Computed values

r2SCAN gives V5ZrCN5 [P3m1] (+2% equibiaxial strain in (0001)) a calculated E_gap of 0.00 eV.
PBE gives KCsF2 [P4/mmm] a calculated E_gap of 4.93 eV.